Simulation summary

Q: What does r²SCAN+rVV10 give for tetrakis(dimethylamido)hafnium adsorbed on a full inhibitor layer of pyridine (bound by pyridine → pyridine*; 2.5 per nm²) on bare Ru(0001) slab (1.57 nm² cell)?
A: The minimum Hf(molecule)–C(inhibitor) distance is 3.66 Å, the vertical distance of the precursor's Hf above the undisturbed layer's highest heavy atom is 3.5 Å and the Q$_{Bader}$(adsorbate) is 0.03 e.

Task: estimate the r²SCAN+rVV10 result for HfCl4 adsorbed on a full inhibitor layer of pyridine (bound by pyridine → C5H4N* + ½ H2; 4.7 per nm²), less one molecule per cell, on bare Cu(111) slab (1.48 nm² cell) (remark: it binds more strongly between the inhibitors).
Answer: minimum Hf(molecule)–C(inhibitor) distance 2.66 Å, vertical distance of the precursor's Hf above the undisturbed layer's highest heavy atom 1.2 Å and Q$_{Bader}$(adsorbate) -0.14 e

Q: What does r²SCAN+rVV10 give for HfCl4 adsorbed on a full inhibitor layer of butanal (bound by butanal → C4H7O* + ½ H2; 5.6 per nm²), less one molecule per cell, on clean TiN(100) surface (1.78 nm² cell) (remark: it binds more strongly between the inhibitors)?
A: The minimum Hf(molecule)–C(inhibitor) distance is 3.57 Å, the vertical distance of the precursor's Hf above the undisturbed layer's highest heavy atom is 1.3 Å and the Q$_{Bader}$(adsorbate) is 0.01 e.